DFT results

Q: What does r2SCAN meta-GGA give for bcc W(110) with one adsorbed W atom per cell (surface area per cell: 114 Å²) (remark: not checked against measurements)?
A: The k∥-conserving fraction of electron reflection is 0.66 and the interband reflection probability of electrons is 0.20.

Q: What does LAK on r²SCAN geometries give for a Zn atom (with a share of the trapped electrons; neighbours O at 1.94 and 2.09 Å; nearest metal Zn at 2.36 Å; 2.7 Å from the defect) at interstitial H (charge -1; as a hydroxyl; nearest metals Zn at 2.4 Å, Ga at 2.4 Å, Zn at 2.4 Å, Zn at 2.7 Å and Zn at 2.7 Å) in amorphous Ga-Zn oxide (Ga:Zn = 1:2) (remark: such values missed their lab check; a learned potential made the glass; metals trap two of the electrons, and in HSE06 such forms are almost never as stable as charge +1; the sign means little, as η is near 1)?
A: The ⁶⁷Zn NQCC (C_Q) is 41.3 MHz and the quadrupole asymmetry parameter η is 0.87.

Task: estimate the ωB97M(2)//PBE0-D3(BJ) result for the gas-phase reaction GaEt3(thf) → GaEt3 + THF (thf: tetrahydrofuran) (remark: this method missed its lab check).
Answer: bond dissociation enthalpy (BDE) at 298 K 62.9 kJ mol⁻¹

Task: estimate the rev-vdW-DF2 result for benzene adsorbed on Ru(0001), with a quarter layer of O in hcp hollows (2×2) (undissociated, 0.99 molecules/nm²) (remark: not checked against measurements).
Answer: E_ads (negative for stable adsorption) -0.92 eV

Task: estimate the rev-vdW-DF2//r²SCAN+rVV10 result for the reaction Si* + F* + Al(CH3)3(g) → Si(CH3)* + AlF(CH3)2(g) at a top Si atom (originally bonded to 3 N and 1 F) on (0001) surface of β-Si3N4 covered with 6.0 F/nm² and 6.0 NH/nm² (cell area 1.50 nm²) (remark: not checked against measurements).
Answer: ligand uptake energy (negative = exothermic) -0.46 eV

Task: estimate the r2SCAN meta-GGA result for Hf5ZnSb3 [P63/mcm] (r2SCAN structure).
Answer: ρ₀λ product along a (constant mean free path approximation) 27.4 ×10⁻¹⁶ Ω m², product of bulk resistivity and electron mean free path for current along c, with constant mean free path 24.0 ×10⁻¹⁶ Ω m² and ρλ product (constant mean free path, from the direction-averaged conductivity) 26.2 ×10⁻¹⁶ Ω m²

Q: What does ωB97M(2)//PBE0-D3(BJ) give for gaseous Ru(nacnac)2 (nacnac: N,N'-dimethyl-2,4-pentanediiminato) (remark: a ground state's spin is unsure)?
A: The singlet → triplet spin-state energy ΔE is 48.2 kJ mol⁻¹.

Q: What does rev-vdW-DF2 give for SiHF3 on Si-terminated tetragonal MoSi2(112) (remark: this method missed its lab check on binding energies)?
A: The free energy of adsorption with harmonic vibrational contributions at 200 °C and 10 Pa is 0.86 eV, the free energy of adsorption with harmonic vibrational contributions at 300 °C and 10 Pa is 1.08 eV and the free energy of adsorption with harmonic vibrational contributions at 400 °C and 10 Pa is 1.29 eV.

Q: What does RPBE ΔSCF on r²SCAN+rVV10 geometries give for a Zn atom (bonded to 2 C, and to 3 Mo of the surface) of intact adsorbed ZnEt2 on Mo(110)-(2×1)-O (θ = 1/2, 3-fold hollow sites) (adsorption density 0.89 nm⁻²) (remark: its lab check passed, but had no case like this; its calibration, in a metal, may not carry over; at best metastable, as a reacted form is lower)?
A: The Zn 2p3/2 BE (vs. E_F, one-point calibration to experiment) is 1021.23 eV.

Task: estimate the RPBE//rev-vdW-DF2 result for the reaction Rh(C2H4)2(acac)* → Rh(C2H4)(acac)* + C2H4* on Rh(111) (acac: acetylacetonate) (remark: it probably has a faster way to split; DFT didn't follow the whole path; the reactant is unbound in this method, so this means little).
Answer: activation energy from the adsorbed reactant 0.51 eV

Task: estimate the RPBE//r²SCAN+rVV10 result for the etch step (*O)2(*S)SiF + H2O(g) → (*O)2SiF(OH) + *SH (H2O breaking the Si-S back bond; S in place of one of the site's O neighbours) on α-cristobalite SiO2(101) with 4.9 single silanols per nm² (1.63 nm² cell) (remark: r2SCAN+rVV10 missed its lab check on barriers).
Answer: activation energy E_a with respect to the adsorbed reactant state 1.96 eV, E_TS (relative to separated reactants) 1.67 eV and ΔE‡_rev 0.60 eV

Task: estimate the LAK ΔSCF on r²SCAN geometries result for an O atom (neighbours Ga at 1.88 Å (which has 5 O), In at 2.04 Å (5 O), In at 2.18 Å (4 O); 3.87 Å from the defect) at an O vacancy holding one H (charge -1; as H on metal; the missing O was bonded to 1 In, 1 Ga and 2 Zn; nearest metals In at 1.7 Å, In at 2.1 Å, Zn at 2.2 Å, Ga at 2.7 Å and Zn at 3.2 Å) in amorphous oxide with a metal composition of In:Ga:Zn = 1:1:2 (remark: not checked against measurements; a learned potential made the glass; metals trap two of the electrons, and in HSE06 such forms are almost never as stable as charge +1; includes a lasting rearrangement of the glass; without the cell's charged background, about 0.2 eV higher per unit of positive charge).
Answer: ΔE_B(O 1s) with respect to the pristine-film O average -0.45 eV